Si(100)-(2×1)-H (one per dimer atom) with 6.8 Cl per nm² in place of H, one impact of a neutral 25 eV Ar atom, normal-incidence trajectory, lateral offset 1.95 Å from Cl (1.9 Å above top) and 1.23 Å from Si (2.5 Å below top), T = 0 K, evaluated when the force on the projectile is greatest
functional: PBEsol on r²SCAN geometries
remark: not checked against measurements; one trajectory, not a mean
potential energy U, with U = 0 for the slab at rest and the projectile infinitely far away: 12.86 eV